Calculated properties

r2SCAN+rVV10 run on TMS-functionalized SiO₂(101) (α-cristobalite, 2.4 OTMS and 2.4 OH per nm²), band of the antisymmetric deformation of CH3 bonded to Si (6 modes per cell) at the reacting site after the step O-H* + HfCl4 → O-HfCl3* + HCl, 1.6 nm² cell (remark: such values missed their lab check in r2SCAN+rVV10; one of several forms of this termination; the product may have lower forms) finished: harmonic vibrational frequency (intensity-weighted average) = 1442 cm⁻¹, ω_harm (D in place of H) = 1041 cm⁻¹